First-principles data

optB88-vdW//rev-vdW-DF2 gives Ru(CH2CHCH2)2(cod) adsorbed on Ru(0001) precovered with 10.1 H per nm² (1.59 nm² cell, cod: 1,5-cyclooctadiene) (remark: the same calculation in rev-vdW-DF2 missed its lab check on clean surfaces; the search may have missed a lower arrangement of the layer) a chemisorption or physisorption energy (negative if bound) of -1.33 eV. RPBE//rev-vdW-DF2 gives AlHBr2 on Al-terminated ZrAl3(110) with the ZrAl₃-type (D0₂₃) structure (remark: the same calculation in rev-vdW-DF2 missed its lab check) a chemisorption or physisorption energy (negative if bound) of -1.63 eV and a formation energy relative to Al(s), HBr(g) and H2(g) of -3.26 eV. r²SCAN+rVV10 predicts that Ti(NMe2)4 adsorbed on W(110), with half a layer of O in threefold hollows (2×1) (coverage 0.88 per nm², intact) (remark: not checked against measurements; at best metastable, as a reacted form is lower in r2SCAN+rVV10) has an E_slab+ads − E_slab − E_ads,free of -1.98 eV. r²SCAN+rVV10//rev-vdW-DF2 gives C2H2/NiAl(100) (Al-terminated) (remark: the same calculation in rev-vdW-DF2 missed its lab check) a chemisorption or physisorption energy (negative if bound) of -3.21 eV and a formation energy w.r.t. CH4(g) + H2(g) of 1.70 eV. r²SCAN+rVV10//rev-vdW-DF2 gives Si2Cl6 adsorbed on Si-terminated IrSi(011) (axes b < a < c) precovered with 3.8 PF3 per nm² (1.57 nm² of surface per periodic cell) (remark: the same calculation in rev-vdW-DF2 missed its lab check on clean surfaces) a chemisorption or physisorption energy (negative if bound) of -0.62 eV and an adsorption energy difference from the bare surface (positive if weaker) of 0.04 eV. optB88-vdW//rev-vdW-DF2 gives MoCl4 adsorbed on Mo(321) precovered with 12.6 NH per nm² (1.11 nm² cell) (remark: the same calculation in rev-vdW-DF2 missed its lab check on clean surfaces; it may split as it lands) a chemisorption or physisorption energy (negative if bound) of -4.73 eV. RPBE//rev-vdW-DF2 predicts that SiH2Cl2 adsorbed on Si-terminated Mo3Si(110) precovered with 17.7 Mo per nm² (1.35 nm² cell) (remark: the same calculation in rev-vdW-DF2 missed its lab check on clean surfaces; an adsorbed state may be short-lived; it may split as it lands) has a chemisorption or physisorption energy (negative if bound) of -0.22 eV. RPBE-D3//r²SCAN+rVV10 gives O2 adsorbed on hydroxylated MgO(111), with 13.1 bridging OH per nm² (coverage 1.09 per nm², intact) (remark: not checked against measurements; the gap nearly closes, so it's sensitive to the cell and method) an E_slab+ads − E_slab − E_ads,free of -0.18 eV. optB88-vdW//rev-vdW-DF2 gives Al(CH3)2Cl adsorbed on Al/Ir-terminated IrAl(110) precovered with 7.8 CH3 per nm² (1.02 nm² cell) (remark: the same calculation in rev-vdW-DF2 missed its lab check on clean surfaces) a chemisorption or physisorption energy (negative if bound) of -0.69 eV. ωB97M-V//r²SCAN+rVV10 predicts that MeOH adsorbed on chlorinated α-Al2O3(0001), with 5.1 terminal Cl and 5.1 bridging OH per nm² (molecular adsorbate, areal density 0.73 nm⁻²) (remark: not checked against measurements) has an E_slab+ads − E_slab − E_ads,free of -1.00 eV. RPBE//rev-vdW-DF2 predicts that N2H4(ads) on CO-precovered Ir(111) with a CO areal density of 7.8 × 10^14 cm⁻² (1.03 nm² of surface per periodic cell) (remark: the same calculation in rev-vdW-DF2 missed its lab check on clean surfaces; the layer rearranges into a higher form than its reference, and a lower one may exist) has a chemisorption or physisorption energy (negative if bound) of -0.02 eV and an adsorption energy difference from the bare surface (positive if weaker) of 0.72 eV. RPBE-D3//r²SCAN+rVV10 predicts that ZnEt2 adsorbed on GaN(0001), with H on three in four of the top Ga atoms (molecular adsorbate, areal density 0.95 nm⁻²) (remark: not checked against measurements; partly dissociated, with a bond stretched by over 18%; the slab has an unscreened polarization field; at best metastable, as a reacted form is lower in r2SCAN+rVV10; a bond of the surface opens) has an E_slab+ads − E_slab − E_ads,free of -1.04 eV. HSE06-D3//r²SCAN+rVV10 gives MeOH adsorbed on fluorinated wurtzite ZnO(0001), with 5.6 bridging F per nm² (molecular adsorbate, areal density 0.92 nm⁻²) (remark: not checked against measurements; the slab has an unscreened polarization field; a bond of the surface opens) an E_slab+ads − E_slab − E_ads,free of -1.25 eV. rev-vdW-DF2 predicts that acetylacetone (enol) adsorbed on Cu(100), with half a layer of Cl in fourfold hollows (c(2×2)) (molecular adsorbate, areal density 0.99 nm⁻²) (remark: not checked against measurements) has an E_slab+ads − E_slab − E_ads,free of -0.40 eV. RPBE-D3//r²SCAN+rVV10 predicts that AlEt3 adsorbed on bare hexagonal La2O3(0001) (molecular adsorbate, areal density 0.83 nm⁻²) (remark: not checked against measurements; counts from the monomer, though the vapour can be largely dimers) has an E_slab+ads − E_slab − E_ads,free of -1.99 eV. HSE06-D3//r²SCAN+rVV10 predicts that PH3/r-GeO2(110) (clean) (molecular adsorbate, areal density 0.93 nm⁻²) (remark: not checked against measurements; depends on the slab's thickness) has an E_slab+ads − E_slab − E_ads,free of -1.28 eV. RPBE//rev-vdW-DF2 gives adsorbed SiH3N(CH3)2 on tetragonal WSi2(112) (Si termination, 6.4 Br/nm² preadsorbed) (1.24 nm² of surface per periodic cell) (remark: the same calculation in rev-vdW-DF2 missed its lab check on clean surfaces; the surface itself rearranges; the layer has a lower arrangement that the search missed) a chemisorption or physisorption energy (negative if bound) of 0.38 eV. RPBE//rev-vdW-DF2 predicts that CoCl2 adsorbed on the mixed aluminum/cobalt-terminated (110) face of CoAl already covered with 6.6 chlorine atoms per square nanometer (0.91 nm² of surface per periodic cell) (remark: the same calculation in rev-vdW-DF2 missed its lab check on clean surfaces) has a chemisorption or physisorption energy (negative if bound) of -0.63 eV. rev-vdW-DF2//r²SCAN+rVV10 gives W(NtBu)2(NMe2)2 adsorbed on bare bixbyite Y2O3(111) (molecular adsorbate, areal density 0.52 nm⁻²) (remark: not checked against measurements) an E_slab+ads − E_slab − E_ads,free of -2.22 eV. RPBE-D3//r²SCAN+rVV10 predicts that CoCp(CO)2 adsorbed on amorphous HfO2 with 6.7 F per nm² (coverage 0.84 per nm², intact) (remark: not checked against measurements; one small patch, and a learned potential made the glass; the surface is metastable, as it has a lower form) has an E_slab+ads − E_slab − E_ads,free of -0.98 eV. rev-vdW-DF2 gives Zn(C2H5)2 on the (111) surface of platinum (remark: this method missed its lab check; some starts fell apart, so it may be short-lived) a chemisorption or physisorption energy (negative if bound) of -1.57 eV and a formation energy relative to Zn(s), CH4(g) and H2(g) of 2.17 eV. rev-vdW-DF2//r²SCAN+rVV10 gives SiH2I2 adsorbed on bare rutile TiO2(110) (coverage 0.87 per nm², intact) (remark: not checked against measurements; depends on the slab's thickness; at best metastable, as a reacted form is lower in r2SCAN+rVV10) an E_slab+ads − E_slab − E_ads,free of -0.76 eV. RPBE//rev-vdW-DF2 gives CH3NH2 adsorbed on Si-terminated Mo5Si3(110) (remark: the same calculation in rev-vdW-DF2 missed its lab check) a chemisorption or physisorption energy (negative if bound) of -0.41 eV and a formation energy relative to CH4(g), NH3(g) and H2(g) of 0.75 eV. rev-vdW-DF2 gives Al(CH3CH(CH2)CH3)3 adsorbed on Al/Sc-terminated Al3Sc(111) precovered with 5.4 I per nm² (2.03 nm² of surface per periodic cell) (remark: this method missed its lab check on clean surfaces) a chemisorption or physisorption energy (negative if bound) of -0.78 eV.